Computed values

According to WC, monoclinic Si2GeO6 [No. 5] (remark: doubtful: it includes the strain energy of another functional's geometry) has an energy of mixing from SiO2 and GeO2 in the P3221 structure of 10.67 meV/atom.